First-principles data

| formula | space group | case | functional | result |
|---|---|---|---|---|
| GdLi | Pm-3m, #221 | - | r2SCAN+D4 | mean Fermi velocity 3.727 10⁵ m/s; largest spin moment on one atom 7.228 μB |
| BaNi2P2 | I4/mmm, #139 | - | SevenNet-0 (machine-learned potential) | volume 18.5 Å³ per atom |
| fluorite-type lutetium dihydride | Fm-3m, #225 | neutral C in an interstitial position, 24-atom supercell | LDA | density of states within about 0.4 eV of the Fermi level 0.132 states/eV per atom |
| zirconium carbosulfide MAX phase | - | (11-20) surface, film thickness 6.8 Å | r2SCAN+rVV10 | density of states within about 0.2 eV of the Fermi level 0.523 states/eV per atom |